First-principles data

Crystal, Symmetry, System, Method, Remark, E_f [eV]
Mo2 S1 Se1 Te2, -, "point defect V_Mo (q = 0) (next to 1 S, 2 Se and 3 Te) in a sheet, supercell size: 36 atoms, reference: pure elements", DFT-PBEsol, doubtful, 4.75
Br6 In1 Na1 Sr2, No. 146, "point defect V_Sr (q = 0) (site 1 of 2), supercell size: 30 atoms, reference: pure elements", DFT-r2SCAN, -, 5.14
C1 N2 Ta2 W1, No. 156, "point defect V_N (q = 0) (next to 6 Ta), supercell size: 24 atoms, reference: pure elements", DFT-PBEsol, -, 4.85
Ga2 Mg6 Sr1, No. 123, "point defect V_Mg (q = 0) (site 3 of 3), supercell size: 36 atoms, reference: pure elements", rev-vdW-DF2, doubtful: it includes the strain energy of another functional's geometry, 1.15
Au1 La2 P4 Pd3, No. 115, "point defect P_Au (q = 0), supercell size: 40 atoms, reference: pure elements", DFT-HSE06, doubtful: it includes the strain energy of another functional's geometry, 1.21
Ga2 In4 P3 Sb3, No. 5, "point defect Ga_P (q = 0) (next to 1 Ga and 3 In), supercell size: 24 atoms, reference: pure elements", DFT-PBEsol, doubtful: it relaxed to a cell whose proportions differ from the given one's by over 8%, 1.29
Cs2 Si1 Zn1, No. 63, "point defect V_Si (q = 0), supercell size: 32 atoms, reference: pure elements", DFT-r2SCAN, -, 1.80
Ti3W5, C2/m, "neutral W-on-Ti antisite (next to 8 Ti and 6 W), 24-atom cell, W-rich", TM, doubtful: it includes the strain energy of another functional's geometry, -0.26
I1 In1 Te1, No. 12, "point defect V_In (q = 0), supercell size: 36 atoms, reference: pure elements", SevenNet-0+D3(BJ) (machine-learned potential), -, 1.98
Ir3 Rh1, No. 12, "point defect Ir_Rh (q = 0), Ir-rich limit, 32-atom supercell", DFT-r2SCAN, -, -0.01
ordered HfGa0.5Al1.5, No. 166, "point defect Al_Ga (q = 0), supercell size: 24 atoms, reference: pure elements", PET-OMat-S (machine-learned potential), -, -0.05
Al4 Ti2 Y1, No. 139, "point defect V_Ti (q = 0), supercell size: 28 atoms, reference: pure elements", PET-OMAD-S (machine-learned potential), -, 2.15
HfCo4Al3, P4/mmm, "neutral Al vacancy (site 3 of 3), 32-atom cell, from the pure elements", PET-OMat-S (machine-learned potential), -, 2.95
Mo1 Ta3 Zn8, No. 156, "point defect V_Zn (q = 0) (site 2 of 4), supercell size: 36 atoms, reference: pure elements", BEEF-vdW, doubtful: it includes the strain energy of another functional's geometry, 1.50
Al1 Cu2 Ni1, No. 119, "point defect V_Cu (q = 0) (site 1 of 2), supercell size: 32 atoms, reference: pure elements", SevenNet-0 (machine-learned potential), -, 0.63
Mg1 S3 Zn2, No. 157, "point defect V_S (q = 0) (next to 2 Mg and 2 Zn), supercell size: 36 atoms, reference: pure elements", PET-MAD-S 1.6+D3(BJ) (machine-learned potential), -, 4.25
Sr3Rh7Cu2, C2/m, "neutral Rh vacancy (7-fold site), 36-atom cell, from the pure elements", DFT-r2SCAN, -, 1.21
Hf4Zr3C2N5, P1, "neutral Hf vacancy (site 1 of 4), 42-atom cell, from the pure elements", DFT-HSE06, doubtful: it includes the strain energy of another functional's geometry, 2.24
Pt3SSe2Te3, Cm, "neutral Se vacancy (site 2 of 2), 27-atom cell, from the pure elements", PET-OMAD-S (machine-learned potential), doubtful: it includes the strain energy of another functional's geometry, 1.92
Nb1 Ru1 Ta2, No. 225, "point defect V_Ru (q = 0), supercell size: 32 atoms, reference: pure elements", r2SCAN+SOC, -, 5.11
trigonal potassium hexafluorogermanate, -, "point defect V_K (q = 0), supercell size: 27 atoms, reference: pure elements", DFT-PBEsol, -, 7.06
Hf2 Pt2 Se5 Te3, No. 6, "point defect V_Te (q = 0) (site 3 of 3), supercell size: 24 atoms, reference: pure elements", DFT-PBEsol, doubtful: it includes the strain energy of another functional's geometry, 1.60
ordered W0.5Mo2.5Al, No. 115, "point defect Mo_Al (q = 0), supercell size: 32 atoms, reference: pure elements", MS0, doubtful: it includes the strain energy of another functional's geometry, 1.80
La2Ru2GeSi, P4mm, "neutral Ge-on-Si antisite, 24-atom cell, from the pure elements", PET-OMAD-S (machine-learned potential), -, 0.32
Au3 Ga5 La2, No. 115, "point defect La_Ga (q = 0) (site 1 of 4), supercell size: 30 atoms, reference: pure elements", MACE-MPA-0 (machine-learned potential), -, -0.01
barium zincate (BaZnO2), No. 63, "point defect O_i (q = 0), supercell size: 32 atoms, reference: pure elements", r2SCAN+D3(BJ)-ATM, -, 0.47
As2 Ga2 In5 Sb5, No. 160, "point defect V_Sb (q = 0) (site 2 of 5), supercell size: 42 atoms, reference: pure elements", DFT-PBEsol, doubtful: it relaxed to a cell whose proportions differ from the given one's by over 8%, 2.26
Mo4 V3 W1, No. 123, "point defect v_V (q = 0) (site 2 of 3), supercell size: 32 atoms, reference: pure elements", MACE-MPA-0 (machine-learned potential), -, 3.70
FeCo2Pt, P4/mmm, "neutral Co-on-Fe antisite, 32-atom cell, from the pure elements", r2SCAN+rVV10, -, 0.26
Cs1 Ir1 S2, No. 194, "point defect V_S (q = 0), supercell size: 32 atoms, reference: pure elements", PET-OMat-S (machine-learned potential), -, 2.85
ordered Sn0.125Ge0.125Si0.75, No. 38, "point defect Ge_Si (q = 0) (next to 2 Ge and 2 Si), supercell size: 64 atoms, reference: pure elements", mBEEF, doubtful: it includes the strain energy of another functional's geometry, -0.07
Al1 Cu2 Ni3, No. 147, "point defect H_i (q = 0), supercell size: 36 atoms, reference: pure elements", PET-OMat-S (machine-learned potential), -, -0.41